At the r²SCAN level, the 155Gd Mössbauer spectrum of GdP5 (space group P21/m) shows a Gd Mössbauer isomer shift with respect to a source in SmPd3 of 0.54 mm/s, a Gd Mössbauer quadrupole coupling constant e²qQ of 4.78 mm/s, a gadolinium electric field gradient (Vzz) of 10.9 ×10²¹ V/m² and an EFG asymmetry parameter η at the Gd site of 0.34.
According to r²SCAN, the 155Gd Mössbauer spectrum of GdYO2S (space group P3m1, no. 156) has a Gd Mössbauer isomer shift with respect to a source in SmPd3 of 0.50 mm/s, a Gd Mössbauer quadrupole coupling constant e²qQ of 0.69 mm/s, a gadolinium electric field gradient (Vzz) of 1.56 ×10²¹ V/m² and an EFG asymmetry parameter η at the Gd site of 0.01.